First-principles data

Compound, Space group, Case, Functional, Remark, Resonant phonon-scattering frequency [THz]
3C-SiC, F-43m, "Rh replacing C (Rh_C), defect charge of +1", PBEsol (partly with r2SCAN force constants) + T-matrix, "not checked against measurements; the defect's scattering is probably a little low; a weak resonance can come from the cell's size; from a small supercell, whose images affect the defect strongly", 2.8
diamond cubic Si, Fd-3m, "Sc on Si's site, charge +1, Sc relaxed off the site", r2SCAN + T-matrix, "not checked against measurements; rough, as its electronic state depends on the k-points; rough, as an atom is too loosely held to be harmonic; sensitive to a small gap between the defect's levels", 1.7